Computed values

crystal & space group & method & calculated band gap [eV] \\
\hline
MgV2TaO6 & R3 & HSE06 & 1.1 \\